{"compound": "a-SiO2 (4.1 OH/nm²)", "system": "band of the torsion of OH bonded to Si (mixed with the motion of the slab's own bonds; skeletal bend at Si bonded to four O; the higher in wavenumber of 2 such; one mode per cell) at the reacting site after the step O-H* + SiMe3(OEt) → O-SiMe2(OEt)* + CH4, 1.5 nm² supercell", "method": "r²SCAN+rVV10", "remark": "not checked against measurements; one small patch, and a learned potential made the glass; the product may have lower forms; less sure, as it couples to atoms that were held", "infrared band strength per cell for out-of-plane polarisation [km/mol]": 0.7}
{"compound": "NH2/H-terminated Si(100)-(2×1) (one of each per dimer, all NH2 on the same side of the dimer row)", "system": "band of the antisymmetric N-H stretch of NH2 bonded to Si (4 modes per cell) at the reacting site before the step N-H* + MoO2Cl2 → N-MoO2Cl* + HCl, 1.2 nm² supercell", "method": "GGA-PBEsol", "remark": "not checked against measurements", "infrared band strength per cell for out-of-plane polarisation [km/mol]": 3.2}